{"compound": "Zn segregated at the Σ3 (111)[1-10] symmetric tilt grain boundary in fcc Cu", "system": "one solute atom per 0.66 nm²", "method": "GGA-PBEsol", "remark": "the same calculation in r2SCAN missed its lab check", "solute segregation energy to the lowest-energy site from a substitutional site in bulk Cu (negative if bound) [eV]": -0.01}
{"compound": "Pd at the Cu(111)/TaN(0001) coincidence interface with Ta-terminated WC-type TaN", "system": "substituting on the most compressed Cu site, one solute atom per 0.66 nm², matched at 4:3 surface cells, rotated by 30°, TaN strained by -0.6% and -0.6%", "method": "r²SCAN", "remark": "not checked against measurements; an idealized interface, with no sites tried inside the TaN", "energy of the segregated solute minus that of the solute on a substitutional site in bulk Cu [eV]": 0.01}